DFT results

Compound; System; Method; Remark; Result
Mn at the Σ5 symmetric tilt grain boundary on the (210) plane with [001] tilt axis in fcc Ir; one impurity atom per 0.83 nm²; r2SCAN; this method missed its lab check; segregation energy from a substitutional site in bulk Ir (negative if bound) (most stable site) -0.11 eV
Cu at the Ir/TiN coincidence phase boundary with (111) planes facing each other and N-terminated TiN; most stable interstitial site, 1.02 nm² per solute atom, 16:13 coincidence of surface unit cells, 13.9° in-plane rotation, strain in TiN of 0.8% and 0.8%; r2SCAN; "not checked against measurements; an idealized interface, with no sites tried inside the TiN"; segregation energy from a substitutional site in bulk Ir (negative if bound) -0.92 eV